Calculated properties

At the DFT-PBEsol level, the Cu$_5$Ni$_2$Pt (100) surface [I4/mmm] (film 7.2 angstroms in thickness) shows an E$_{surf}$ of 2.12 J/m2.